We ran HSE06+D3 on PdSeS (P212121) and found that its calculated bandgap energy is 0.75 eV. Measurements on PdSeS (PdS2 type) find a band gap of 0.65 eV.